DFT-r2SCAN predicts that BaPdCuIn (space group R3m, No. 160) has an intensity reflection coefficient at 450 nm of 45 %, an intensity reflection coefficient at 550 nm of 47 %, an intensity reflection coefficient at 633 nm of 54 % and an intensity reflection coefficient at 650 nm of 55 %.

DFT-r2SCAN predicts that MgIr3Al2 (space group P4/mmm, No. 123) has a Re εr at 633 nm wavelength of 2.0 and an imaginary part of the dielectric function at 633 nm of 13.

DFT-r2SCAN gives CaPdZnSi2 (space group I-4m2, No. 119) an imaginary part of the interband dielectric function at 0.5 eV of 19, an imaginary part of the interband dielectric function at 0.75 eV of 28, an imaginary part of the interband dielectric function at 1 eV of 25, an imaginary part of the interband dielectric function at 1.25 eV of 14, an imaginary part of the interband dielectric function at 1.5 eV of 9.5 and an imaginary part of the interband dielectric function at 2 eV of 10.

DFT-HSE06 predicts that TlCoBr4 (space group P-1) has a largest magnitude of the magnetisation integrated over one Co-centred atomic sphere of 2.58 μ_B, a largest magnitude of the magnetisation integrated over one Tl-centred atomic sphere of 0.17 μ_B and a largest magnitude of the magnetisation integrated over one Br-centred atomic sphere of 0.12 μ_B.

r²SCAN+rVV10 predicts that NaLiB2N2H10 (space group P-1, No. 2) has an energy above the hull (EAH) of 35 meV/atom, a cohesive energy per atom of 3.46 eV atom⁻¹ and a calculated density of 1.13 g/cm^3.

r²SCAN+rVV10 predicts that Cs2RbH3 (space group P-3m1, No. 164) has an atomic volume of 29 Å³ per atom.

DFT-r2SCAN gives Ba6AgAu5 (space group Immm, No. 71) a mean Bader effective charge QB of Ba of 1.22 e, a mean Bader effective charge QB of Ag of -0.97 e and a mean Bader effective charge QB of Au of -1.27 e.

DFT-r2SCAN gives Pd6Pt2Au3 (space group P-1, No. 2) a DOS at the Fermi level (SOC included) of 1.29 per eV per atom.